Computed values

VZr₃C₄ (space group Cmmm, orthorhombic), in the unit cell of Zr₃TaC₄ by r2SCAN+SOC -> density of states N(E) averaged over approximately EF ± 0.2 eV 0.349 states/eV per atom
Al₂ZnTi₃ (space group Cmmm, orthorhombic) by DFT-LDA -> density of states N(E) averaged over approximately EF ± 0.2 eV 0.889 states/eV per atom